First-principles data

r2SCAN+rVV10 run on HoGaBr6 (P-1) finished: energy above competing phases = 12 meV/atom
r2SCAN run on O4Ru2Sr (I4_1/amd) finished: density = 6.80 g/cm³, energy above competing phases = 184 meV/atom, cohesive energy = 5.22 eV/atom, states at Fermi level = 0.34 per eV per atom
r2SCAN run on Fe6GaGe (Fm-3m) finished: energy of formation = -0.10 eV per atom
r2SCAN+rVV10 run on Ni2P (P-62m) finished: net moment = 0.00 μB per atom